{"compound": "Bi2Se", "space_group": "No. 164", "system": "+3.6% uniaxial strain along [11-20], other dimensions held", "method": "PBE+D3(BJ)", "mean NN distance [angstrom]": 3.027, "minimum distance from Se to its nearest neighbors [angstrom]": 2.941, "largest Se–ligand distance in the first coordination shell [angstrom]": 3.319}
{"compound": "ordered GaP0.25As0.75", "space_group": "No. 38", "system": "+3% biaxial strain in the (001) plane, other dimensions held", "method": "r2SCAN", "mean NN distance [angstrom]": 2.457, "minimum distance from P to its nearest neighbors [angstrom]": 2.431, "largest P–ligand distance in the first coordination shell [angstrom]": 2.453}
{"compound": "Mo3Ti2HfN6", "space_group": "No. 156", "system": "+1.6% biaxial strain in the (0001) plane, other dimensions held", "method": "r2SCAN", "mean NN distance [angstrom]": 2.185, "minimum distance from Ti to its nearest neighbors [angstrom]": 2.130, "largest Ti–ligand distance in the first coordination shell [angstrom]": 2.164}
{"compound": "NiZrSi2", "space_group": "No. 26", "system": "+1.5% biaxial strain in the (100) plane, other dimensions held", "method": "r2SCAN", "mean NN distance [angstrom]": 2.465, "minimum distance from Zr to its nearest neighbors [angstrom]": 2.767, "largest Zr–ligand distance in the first coordination shell [angstrom]": 3.138}
{"compound": "Ga8Te3Se3S2", "space_group": "Cm", "system": "+4.5% uniaxial strain along [010], other dimensions held", "method": "PBE+D3(BJ)", "mean NN distance [angstrom]": 2.485, "minimum distance from Te to its nearest neighbors [angstrom]": 2.657, "largest Te–ligand distance in the first coordination shell [angstrom]": 2.677}
{"compound": "ReSSe", "system": "2D form", "method": "r2SCAN", "mean NN distance [angstrom]": 2.434, "thickness between the outermost atoms [angstrom]": 3.291, "lattice constant a [angstrom]": 3.184, "avg. NN distance at the Re site (6 neighbors) [angstrom]": 2.470}
{"compound": "Sn5GeSi4", "space_group": "Imm2", "system": "-3% biaxial strain in the (001) plane, other dimensions held", "method": "LDA", "mean NN distance [angstrom]": 2.474, "minimum distance from Sn to its nearest neighbors [angstrom]": 2.523, "largest Sn–ligand distance in the first coordination shell [angstrom]": 2.733}
{"compound": "2H-SiC", "space_group": "No. 186", "system": "+1.5% shear strain between [1-100] and [0001]", "method": "PBEsol", "mean NN distance [angstrom]": 1.881, "minimum distance from Si to its nearest neighbors [angstrom]": 1.880, "largest Si–ligand distance in the first coordination shell [angstrom]": 1.898}
{"compound": "In3N2As", "space_group": "No. 44", "system": "+2% biaxial strain in the (001) plane, other dimensions held", "method": "PBEsol", "mean NN distance [angstrom]": 2.265, "minimum distance from As to its nearest neighbors [angstrom]": 2.604, "largest As–ligand distance in the first coordination shell [angstrom]": 2.649}
{"compound": "TaS2", "system": "2D form, -0.75% biaxial strain in its plane", "method": "PBEsol", "mean NN distance [angstrom]": 2.454, "thickness between the outermost atoms [angstrom]": 3.133, "minimum distance from S to its nearest neighbors [angstrom]": 2.454, "largest S–ligand distance in the first coordination shell [angstrom]": 2.454}
{"compound": "LiYSi", "space_group": "No. 189", "system": "-3.6% biaxial strain in the (0001) plane, other dimensions held", "method": "PBEsol", "mean NN distance [angstrom]": 2.709, "minimum distance from Si to its nearest neighbors [angstrom]": 2.606, "largest Si–ligand distance in the first coordination shell [angstrom]": 2.902}
{"compound": "SrIn2SbP", "space_group": "P63mc", "system": "on the lattice of CaIn2SbP", "method": "PBE", "mean NN distance [angstrom]": 2.810, "avg. NN distance at the Sr site (6 neighbors) [angstrom]": 3.178}
{"compound": "Al3PAs2", "space_group": "No. 44", "system": "on the lattice of Ga3PAs2", "method": "r2SCAN", "mean NN distance [angstrom]": 2.395, "avg. NN distance at the Al site (4 neighbors) [angstrom]": 2.422}
{"compound": "GeS", "system": "2D form, on the lattice of GeSe", "method": "PBE", "mean NN distance [angstrom]": 2.391, "thickness between the outermost atoms [angstrom]": 2.460, "avg. NN distance at the S site (3 neighbors) [angstrom]": 2.507}
{"compound": "MoNbS4", "space_group": "No. 187", "system": "+1% uniaxial strain along [1-100], other dimensions held", "method": "PBE+D3(BJ)", "mean NN distance [angstrom]": 2.433, "minimum distance from S to its nearest neighbors [angstrom]": 2.415, "largest S–ligand distance in the first coordination shell [angstrom]": 2.456}
{"compound": "AlKTe2", "space_group": "No. 140", "system": "+2% biaxial strain in the (001) plane, other dimensions held", "method": "PBEsol", "mean NN distance [angstrom]": 2.856, "minimum distance from Al to its nearest neighbors [angstrom]": 2.658, "largest Al–ligand distance in the first coordination shell [angstrom]": 2.658}
{"compound": "ordered Mg0.75Zn0.25O", "space_group": "No. 12", "system": "+2.25% shear strain between [100] and [010]", "method": "PBEsol", "mean NN distance [angstrom]": 2.089, "minimum distance from O to its nearest neighbors [angstrom]": 2.084, "largest O–ligand distance in the first coordination shell [angstrom]": 2.168}
{"compound": "ZrSi", "space_group": "No. 65", "system": "on the lattice of TiSi", "method": "PBEsol", "mean NN distance [angstrom]": 2.616, "avg. NN distance at the Zr site (12 neighbors) [angstrom]": 2.721}
{"compound": "NiO", "system": "2D form, +1.2% uniaxial strain in its plane, at right angles to a shortest lattice vector", "method": "PBEsol", "mean NN distance [angstrom]": 1.877, "thickness between the outermost atoms [angstrom]": 0.035, "minimum distance from O to its nearest neighbors [angstrom]": 1.877, "largest O–ligand distance in the first coordination shell [angstrom]": 1.910, "in-plane transverse strain [%]": -0.533}
{"compound": "ordered Ba0.5Ca0.5HfO3", "space_group": "No. 38", "system": "on the lattice of BaCaTi2O6", "method": "PBEsol", "mean NN distance [angstrom]": 2.055, "avg. NN distance at the Hf site (5 neighbors) [angstrom]": 1.970}
{"compound": "Zr2AuScO6", "space_group": "No. 121", "system": "on the lattice of ScAgZr2O6", "method": "PBEsol", "mean NN distance [angstrom]": 2.147, "avg. NN distance at the Au site (20 neighbors) [angstrom]": 3.095}
{"compound": "ordered Hf0.5Zr0.5BiBr", "system": "2D form, +1% biaxial strain in its plane", "method": "PBE", "mean NN distance [angstrom]": 2.852, "thickness between the outermost atoms [angstrom]": 4.249, "minimum distance from Br to its nearest neighbors [angstrom]": 2.763, "largest Br–ligand distance in the first coordination shell [angstrom]": 2.766}
{"compound": "ordered Hf0.5Zr0.5Si", "space_group": "No. 26", "system": "+2.4% shear strain between [001] and [010]", "method": "PBE", "mean NN distance [angstrom]": 2.597, "minimum distance from Zr to its nearest neighbors [angstrom]": 2.715, "largest Zr–ligand distance in the first coordination shell [angstrom]": 2.946}
{"compound": "Sn2VSiGe4", "space_group": "Pm", "system": "on the lattice of Sn2PbSiGe4", "method": "r2SCAN", "mean NN distance [angstrom]": 2.554, "avg. NN distance at the V site (4 neighbors) [angstrom]": 2.516}
{"compound": "WV", "space_group": "No. 141", "system": "-4.5% biaxial strain in the (001) plane, other dimensions held", "method": "PBEsol", "mean NN distance [angstrom]": 2.575, "minimum distance from W to its nearest neighbors [angstrom]": 2.575, "largest W–ligand distance in the first coordination shell [angstrom]": 2.575}
{"compound": "Ni3Pd3CoMn", "space_group": "No. 115", "system": "+3% biaxial strain in the (100) plane, other dimensions held", "method": "PBEsol", "mean NN distance [angstrom]": 2.621, "minimum distance from Mn to its nearest neighbors [angstrom]": 2.623, "largest Mn–ligand distance in the first coordination shell [angstrom]": 2.673}
{"compound": "B2NP", "space_group": "No. 160", "system": "+1.5% biaxial strain in the (0001) plane, other dimensions held", "method": "PBE", "mean NN distance [angstrom]": 1.707, "minimum distance from P to its nearest neighbors [angstrom]": 1.873, "largest P–ligand distance in the first coordination shell [angstrom]": 1.967}
{"compound": "TiSO5", "space_group": "Pnma", "system": "+3% shear strain between [100] and [001]", "method": "PBE", "mean NN distance [angstrom]": 1.572, "minimum distance from Ti to its nearest neighbors [angstrom]": 1.795, "largest Ti–ligand distance in the first coordination shell [angstrom]": 2.179}
{"compound": "Nb2LiAgO6", "space_group": "No. 146", "system": "on the lattice of NaLiNb2O6", "method": "PBE", "mean NN distance [angstrom]": 1.964, "avg. NN distance at the Ag site (6 neighbors) [angstrom]": 2.525}
{"compound": "rutile VO2", "space_group": "P42/mnm", "system": "+2.4% biaxial strain in the (001) plane, other dimensions held", "method": "PBEsol", "mean NN distance [angstrom]": 1.919, "minimum distance from V to its nearest neighbors [angstrom]": 1.919, "largest V–ligand distance in the first coordination shell [angstrom]": 1.978}
{"compound": "NiCu", "space_group": "R-3m", "system": "on the lattice of IrCu", "method": "PBEsol", "mean NN distance [angstrom]": 2.617, "avg. NN distance at the Ni site (12 neighbors) [angstrom]": 2.639}
{"compound": "GaPO4", "space_group": "No. 82", "system": "+3.6% uniaxial strain along [110], other dimensions held", "method": "r2SCAN", "mean NN distance [angstrom]": 1.580, "minimum distance from P to its nearest neighbors [angstrom]": 1.530, "largest P–ligand distance in the first coordination shell [angstrom]": 1.533}